Calculated properties

PBEsol predicts that the band of the antisymmetric C-H stretch of CH3 bonded to Si (6 modes per cell) at the reacting site after the step Si-H* + SiMe3(NMe2) → Si-SiMe3* + HNMe2 on H-passivated Si(111) surface with one H bonded to each top-layer Si (simulation cell of 1.2 nm²) (remark: not checked against measurements; the product may have lower forms) has an integrated IR absorption intensity per cell, polarised along the surface normal of 8.0 km/mol.

HSE06 on r²SCAN geometries gives a Ga atom (bonded to 4 O; 3.78 Å from the defect) at an O vacancy (charge +2; the missing O was bonded to 1 In and 2 Ga; nearest metals Ga at 2.3 Å, Ga at 2.4 Å, In at 2.6 Å, Zn at 2.8 Å and Ga at 3.1 Å) in amorphous InGaZnO_x (In/Ga/Zn molar ratio 2/3/1) (remark: such values missed their lab check; a learned potential made the glass; includes a lasting rearrangement of the glass; the sign means little, as η is near 1) a ⁷¹Ga C_Q of 18.8 MHz.

rev-vdW-DF2//r²SCAN+rVV10 predicts that the removal of one surface atom as GeF4(g) on HF/GeO2(110) (rutile, 3.7 molecules nm⁻² adsorbed on the clean surface) (cell area 1.07 nm²) (remark: not checked against measurements; an upper bound; sensitive to the slab's thickness) has a removal energy at the easiest site found, with any ligands taken from the surface of 5.15 eV.

PBEsol ΔSCF on r²SCAN+rVV10 geometries gives a C atom (in C2H7NSi; bonded to 3 H and N; one of 2 alike) of the adsorbed product of the step N-SiH(NMe2)2* + H → N-SiH(NMe2)* + HNMe2 (earlier: SiH(NMe2)3 binds at N-H and loses NMe2 as HNMe2) on β-Si3N4(0001) with 6.0 NH2 and 6.0 NH per nm² (coverage 0.67 per nm²) (remark: its lab check passed, but had no case like this; the product may have lower forms) a C 1s binding energy (referenced to the vacuum level of the adsorbate-free surface, calibrated to one measured line) of 290.02 eV.

r2SCAN gives the Sb interstitial in niobium diboride [P6/mmm, #191] (remark: not checked against measurements; the ideal crystal is unstable in this method; it pushes an atom of B off its site) a solution energy of Sb relative to bulk Sb of 13.83 eV.

HSE06 gives a nitrogen dangling bond with three Ga neighbours plus an added F atom, near the interface of SiO2 grown on the polar faces of GaN (distance from interface 2 1.1 Å, within GaN, (000-1) N-face in contact with SiO2) (remark: one site in one model; the site was built around H, so may be tight; a lower structure may be missing; not checked against measurements) a F binding energy, interstitial reference 4.9 Å into the GaN (positive = bound), EF at the GaN midgap of 1.65 eV.

PBEsol ΔSCF on HSE06 geometries gives an O atom (bonded to 2 Si at 1.61 to 1.65 Å with an angle of 125°; 2.4 Å from the defect's centre; 3.6 Å into the amorphous SiO2 from the interface) at interstitial H (charge -1; 2.0 Å into the amorphous SiO2 from the interface) in a stack of SiO2-capped Si0.5Ge0.5(001) pseudomorphically strained to silicon (remark: atoms' shifts narrowly missed their lab check; one small model of the interface; the alloy is an ordered stand-in) an O 1s binding energy shift with respect to the same atom without the defect of -0.51 eV, an O 1s binding-energy shift excluding final-state screening, vs. the same atom with no defect of -0.75 eV and an O 1s chemical shift due to final-state effects, relative to the same atom in the defect-free system of 0.24 eV.

HSE06 on r²SCAN geometries predicts that a Zn atom (bonded to 4 O; to 5 O without the defect; 2.34 Å from the defect) at an O vacancy holding one H (charge +1; as H on metal; the missing O was bonded to 3 In and 1 Zn; nearest metals In at 2.0 Å, Zn at 2.3 Å, In at 2.4 Å, In at 2.5 Å and Zn at 2.8 Å) in amorphous InGaZnO_x (In/Ga/Zn molar ratio 2/1/3) (remark: such values missed their lab check; a learned potential made the glass) has a C_Q(⁶⁷Zn) of -21.2 MHz.